Calculated properties

Formula & Symmetry & Theory & net magnetization [μ_B/atom] \\
\hline
CsLi₂YF₆ & Fm3̄m, cubic & HSE06 & 0.0 \\
MgTiSb₂O₆ & R3m, rhombohedral & r²SCAN & 0.0 \\
LaCuSe2 & P21/c & r2SCAN+rVV10 & 0.0 \\
Y₂Cu₂In & Cmmm, orthorhombic & r²SCAN & 0.0 \\